Computed values

[r2SCAN] As₂N₂U₃ [R3̄m, no. 166]: V/N = 19.6 Å3/atom
[r2SCAN] CrCs₂F₆Tl [Fm3̄m, no. 225]: V/N = 19.3 Å3/atom